[HSE] SiO₂ film on the Si(110) substrate, O atom (bonded to 2 Si at 1.56 to 1.83 Å with an angle of 173°; 3.6 Å from the defect's centre; 3.5 Å into the amorphous SiO2 from the interface) at an O dangling bond (backed by one Si) (charge -1; 5.8 Å into the amorphous SiO2 from the interface) in a stack (remark: one small model of the interface; atoms move off their sites): oxygen partial atomic charge (IAO scheme, ground state) = -0.94 e